formula; symmetry; case; functional; remark; result
hexagonal La2O3 with a bare (0001) surface; -; "surface O atom (bonded to H and 3 La; 0.5 Å above the adsorbate-free surface's top heavy atom) beside reacted H2S (split into SH (on La) and H (on O)), coverage 0.83 per nm²"; HSE06 ΔSCF on r2SCAN+rVV10 geometries; "its lab check passed, but had no case like this; the substrate's O line converged slowly; other products may be lower; a little less sure, as it converged slowly"; O 1s CLS relative to the substrate component 2.98 eV
a layer of atomic F on the Si-terminated Mo3Si(110) surface; -; 4.4 F atoms/nm²; r2SCAN+rVV10 on rescaled rev-vdW-DF2 geometries; the same calculation in rev-vdW-DF2 missed its lab check on pure metals; mean adsorption energy per adsorbed F atom with respect to gaseous HF minus 0.5 H2, negative = exothermic -1.21 eV
amorphous 10:1:1 indium-gallium-zinc oxide; -; "O atom (bonded to 3 In and 1 Ga; to 3 In without the defect; 3.52 Å from the defect) at interstitial H (charge +1; as a hydroxyl; nearest metals Ga at 2.4 Å, In at 2.6 Å, In at 2.8 Å, In at 2.9 Å and Zn at 3.2 Å)"; r²SCAN; "such values missed their lab check; a learned potential made the glass; includes a lasting rearrangement of the glass"; "oxygen-17 quadrupolar coupling C_Q -2.09 MHz; electric field gradient asymmetry parameter 0.63"
Ga2O3 (amorphous); -; one Ar atom, at one cell's lowest site, centred 2.62 Å from the nearest atom of the undisturbed glass, closest contact Ar to O 2.85 Å, at rest; r2SCAN+rVV10; a learned potential made the glass; "q_Bader(Ar) -0.02 e; largest single-atom displacement of the glass network 0.23 angstrom; energy cost of deforming the glass 0.09 eV"
indium phosphide InP; F-43m; In-site Cu impurity at the Lomer edge dislocation with P core, Burgers vector 1/2⟨110⟩, line along ⟨110⟩, glide plane (001), core structure: 5/7 ring, one defect per 16.7 Å of line; r²SCAN; "this method missed its lab check in Si; includes the potential of a charged line, which depends on the cell; the crystal between the cell's cores is strongly sheared"; "segregation energy from the bulk (charge state -2) to the dislocation core (charge state -1), Fermi level at mid-gap, sign chosen so that positive means attraction 1.02 eV; defect–dislocation binding energy for q = -1, positive for attraction 1.02 eV; defect–dislocation binding energy for q = -2, positive for attraction 0.81 eV"
reaction H2* → 2 H* on Al-terminated RuAl(100) precovered with 3.7 N(CH3)2 per nm²; -; 1.07 nm² cell; RPBE//rev-vdW-DF2; "not checked against measurements; the layer rearranges into a lower form than its reference; the layer has a lower arrangement that the search missed"; energy of reaction with all species adsorbed separately -0.14 eV
an isolated pair of neutral Os and Ir atoms; -; lowest electronic state found, relative to the separate atoms; scalar-relativistic r2SCAN; "not checked against measurements; lacks spin-orbit coupling, which matters here"; "pair potential V(r) at r = 1.8 Å -0.241 eV; pair potential V(r) at r = 2 Å -3.820 eV"
upward diffusion of subsurface oxygen at the Co/Si-terminated (110) facet of CoSi2; -; 1.2 O atoms/nm², from its most stable site 2.15 to 4.3 Å deep to that up to 2.15 Å deep; rev-vdW-DF2; "not checked against measurements; not the effective barrier, as the route passes a lower minimum that would trap the atom"; energy of the saddle point relative to the starting site, without zero-point energy 0.73 eV
sinoite (Si2N2O); -; vanadium substitutional on silicon, net spin 0 μB at charge +1 and 1 μB at charge 0; DD-r2SCAN; such values missed their lab check; "structural relaxation energy of the q = +1 state from the atomic positions of the q = 0 state 0.96 eV; Huang–Rhys factor in charge state +1, starting from the geometry of charge state 0 14; effective phonon frequency ħΩ for charge state +1 in the +1/0 configuration coordinate diagram 59 meV; structural relaxation energy of the q = 0 state from the atomic positions of the q = +1 state 0.98 eV; Huang–Rhys factor in charge state 0, starting from the geometry of charge state +1 15; effective phonon frequency ħΩ for charge state 0 in the +1/0 configuration coordinate diagram 58 meV"
rutile SnO2; P42/mnm; P on O's site, charge +3, P relaxed off the site, like an interstitial beside a vacancy; r²SCAN; -; "phosphorus–oxygen separation (2 closest O atoms neighbouring P or its initial position) 1.64 angstrom; longitudinal force constant between P and each of the 2 nearest O atoms neighboring it or its starting site 19.0 eV/Å²; minimum phosphorus–tin separation within the combined coordination environment of P and its starting site 2.39 angstrom; longitudinal spring constant between phosphorus and its nearest tin atom among the neighbors of its relaxed and initial positions 15.0 eV/Å²; interatomic distance from P to each of its 2nd to 3rd nearest Sn among the neighbours of P and of its original site 3.10 angstrom; P–Sn bond-stretching force constant k (2nd–3rd closest Sn among the neighbours of P and of its original site) 1.6 eV/Å²"
(111) face of Cu2O with no preadsorbed species; -; etch step F2(g) → F (on 1 Cu) + F (on 3 Cu), with the surface's Cu-Cu and Cu-Cu formed, and Cu-Cu and Cu-Cu parted (F2 breaking its F-F bond), 1.24 nm² cell; r2SCAN+rVV10; "a state is metallic, and so sensitive to the k-mesh; the surface is metastable, as it has a lower form"; change in outward dipole moment per cell from the initial surface to the adsorbed products -0.42 e Å
Pt-Al compound PtAl2; Fm-3m; fluorite-type structure, under a constant hydrostatic pressure of 8 GPa, in tension along [111], other stresses relaxed, stress and strain counted from the hydrostatic state; r²SCAN; past the first instability in r2SCAN; "stiffness of the softest long-wavelength acoustic mode at a tensile strain of 10% -2.2 GPa; stiffness of the softest long-wavelength acoustic mode at a tensile strain of 12.5% -4.8 GPa; stiffness of the softest long-wavelength acoustic mode at a tensile strain of 18.8% -3.4 GPa; stiffness of the softest long-wavelength acoustic mode at a tensile strain of 30% -20.1 GPa"